Within HSE06 on r2SCAN geometries, an H atom (of a hydroxyl; nearest O at 0.980 and 1.90 Å; its O has Ga at 1.89 Å (which has 4 O), Zn at 2.14 Å (4 O), Zn at 2.43 Å (4 O)) at interstitial H (charge -1; as a hydroxyl; nearest metals Ga at 2.3 Å, Ga at 2.4 Å, Ga at 2.7 Å, Zn at 2.7 Å and Zn at 2.7 Å) in glassy InGaZnO₄ (remark: such values missed their lab check, which had only other elements; a learned potential made the glass; the structure isn't a minimum in HSE06; it may ionize in a larger cell; metals trap two of the electrons, and in HSE06 such forms are almost never as stable as charge +1; includes a lasting rearrangement of the glass) is found to have a C_Q(²H) of 0.253 MHz and an EFG asymmetry parameter η of 0.08.
An O atom (bonded to 3 In and 1 Zn; 2.84 Å from the defect) at an O vacancy holding two H (charge 0; as two H on metals; the missing O was bonded to 3 In and 1 Ga; nearest metals Ga at 1.8 Å, In at 2.3 Å, In at 2.7 Å, In at 2.7 Å and In at 3.4 Å) in amorphous InGaZnO_x (In/Ga/Zn molar ratio 3/1/1) was studied in HSE06 on r2SCAN geometries (remark: such values missed their lab check; a learned potential made the glass; the sign means little, as η is near 1), where its ¹⁷O quadrupolar coupling constant C_Q equals 2.09 MHz.
An O atom (neighbours Ga at 1.82 Å (which has 4 O), Ga at 1.94 Å (3 O), Ga at 1.96 Å (5 O); 2.8 Å from the defect) at an O vacancy (charge 0; the missing O was bonded to 3 Ga; nearest metals Ga at 1.5 Å, Ga at 1.7 Å, Ga at 2.7 Å, Zn at 3.1 Å and Zn at 3.2 Å) in amorphous Ga-Zn mixed oxide with a molar Ga-to-Zn ratio of 1:1 was studied in DFT (r2SCAN) (remark: not checked against measurements; a learned potential made the glass; with the core hole its sign may differ), where its O 1s XPS binding energy shift (initial-state approximation) referenced to the mean of all O sites in the defect-free film equals 0.11 eV and its initial-state ΔBE(O 1s) vs. the same atom without the defect equals -0.55 eV.
a neutral Sn atom interacting with a neutral Os atom in vacuum (lowest electronic state found, relative to the separate atoms) was studied in scalar-relativistic ωB97M-V (remark: not checked against measurements; lacks spin-orbit coupling, which matters here), where its interaction potential at an internuclear distance of 1.8 Å equals 7.011 eV, its interaction potential at an internuclear distance of 2 Å equals 0.428 eV and its interaction potential at an internuclear distance of 2.2 Å equals -2.009 eV.
Within RPBE//r2SCAN+rVV10, the etch step *Hf + *OH + HCl(g) + H2O(g) → *Hf-Cl + H2O(g) + H2O(g) (HCl turning OH into H2O, with H2O as the proton's relay) on (1̄11) surface of hydroxylated monoclinic HfO₂, 2.3 bridging and 2.3 terminal OH/nm² (1.31 nm² cell) (remark: not checked against measurements; a better way to the gas may need less) is found to have a desorption energy (E_des) of both product molecules of 1.27 eV.
Within DFT (PBEsol), the fcc Ir(111) / 6.9 S atoms per nm² / fcc Ir(111) junction (listed from the bottom up, close-packed rows parallel, the two leads twinned) (remark: the same calculation in r2SCAN missed its lab check; an idealized interface; the parted faces rebuild) is found to have a smallest work of separation among the possible fracture planes of 2.69 J/m^2.
Within B3LYP-D4/C-PCM with 12 explicit outer waters, aqueous [Cu(C2H8N2)(OH)] (T-shaped, singlet, ligand bound by 2 amine N; ligand, in any protonation state: ethylenediamine) is found to have a ⟨r(Cu–N_amine)⟩ of 2.143 Å, a mean Cu–O(hydroxido) bond length of 1.918 Å, a no. of H-bonds donated to outer H₂O of 4 and a n_HB accepted from outer-shell waters of 3.
Within DFT (r2SCAN), a C-for-N substitution complexed with a C-for-Si substitution (C_N–C_Si) in β-trisilicon tetranitride (charge 0, Cs symmetry, atom: the defect's C nearest to N, with 3 N and 1 C as neighbours) is found to have an ω_E (stiffest axis, all other atoms clamped) of 846 cm-1, a middle principal Einstein frequency of the atom with the rest of the lattice held fixed of 743 cm-1 and a lowest vibrational wavenumber from the single-atom partial Hessian (all other atoms frozen) of 726 cm-1.
the breaking of the germanium-germanium bond in Ge(GeH₃)F₂-GeH₃ (a molecular model of germanium) by the HF₂⁻ ion in water (3 further explicit waters, etchant at 1 mol/L, associative path) was studied in ωB97M-V/SMD//B3LYP-D4 (remark: this method missed its lab check; no saddle was found, so a constrained structure stands in for it), where its E_elec rel. to isolated reactants (TS1, Ge-F formation/H transfer) equals -22.4 kJ/mol.
Within DFT (r2SCAN), an O atom (neighbours Ga at 1.88 Å (which has 4 O), Ga at 1.90 Å (4 O), Zn at 1.96 Å (4 O); 3.41 Å from the defect) at an O vacancy holding one H (charge +1; as H on metal; the missing O was bonded to 1 In, 1 Ga and 2 Zn; nearest metals Ga at 1.8 Å, Zn at 1.9 Å, In at 2.4 Å, Zn at 2.6 Å and Ga at 3.6 Å) in amorphous InGaZnO_x (In/Ga/Zn molar ratio 1/3/2) (remark: such values missed their lab check; a learned potential made the glass) is found to have a ¹⁷O quadrupolar coupling constant C_Q of 3.68 MHz and an EFG asymmetry parameter η of 0.46.
Within HSE06 ΔSCF on r2SCAN+rVV10 geometries, a surface Al atom (bonded to 5 O; 1.4 Å below the adsorbate-free surface's top heavy atom) beside the adsorbed product of the step OH* + EtSH → SEt* + H2O on hydroxylated alpha-phase Al₂O₃ (0001) with 15.3 × 10¹⁴ bridging OH groups per cm² (coverage 0.73 per nm²) (remark: its lab check passed, but had no case like this; its calibration, in a metal, may not carry over; the product may have lower forms) is found to have a BE(Al 2p3/2) relative to E_vac of the surface prior to adsorption (single-line experimental calibration) of 77.87 eV.
Within DFT (r2SCAN), orthorhombic Pca2_1 HfO₂ doped with Si on 3.12% of the cation sites, with uncompensated vacancies on 1.56% of the O sites (stress-free, one quasi-random Hf31SiO63 cell, uniform polarization reversal with the polar and spacer layers swapping roles) (remark: the same calculation in r2SCAN+rVV10 missed its lab check; another path to the same state is lower; real films switch at far lower fields) is found to have an intrinsic coercive field for forward switching, from the steepest slope of the energy path of 13.6 MV/cm and an intrinsic coercive field from the maximum slope of the switching path, backward of 9.4 MV/cm.
Within PBEsol ΔSCF on r2SCAN+rVV10 geometries, a surface W atom (bonded to 10 W, and to O of the adsorbate; 0.1 Å above the adsorbate-free surface's top heavy atom; one of 3 alike) beside intact adsorbed acetic acid on clean W(110) surface (coverage 0.88 per nm²) (remark: its lab check passed, but had no case like this; at best metastable, as a reacted form is lower) is found to have a BE(W 4f7/2) relative to the Fermi edge with single-line experimental calibration of 31.40 eV and an E_B(W 4f7/2) − E_B(substrate W 4f7/2) of 0.01 eV.
Within DFT (r2SCAN), volume diffusion of F in fcc Al (remark: this method missed its lab check) is found to have a migration barrier of the F_Al–V_Al complex of 1.01 eV and a migration barrier of the interstitial F of 0.57 eV.
titanium-doped HfO₂, antipolar orthorhombic phase (Pbca), dopant concentration 6.25% of cation sites (clamped to the polar phase's (001) plane at -2% biaxial strain, in its own lowest orientation, one quasi-random Hf30Ti2O64 cell) was studied in DFT (r2SCAN) (remark: not checked against measurements), where its min(a_pc, b_pc, c_pc) equals 4.911 Å, its median of the three pseudocubic lattice parameters equals 5.137 Å and its maximum pseudocubic lattice parameter equals 5.217 Å.
electron-impact cracking of RhCl(PF₃) gas to RhCl⁺ + PF₃ + 2e⁻ was studied in r2SCAN-D4//ωB97X-D3(BJ) (remark: not checked against measurements; a ground state's spin is unsure), where its thermodynamic threshold (T = 0 K) equals 10.93 eV.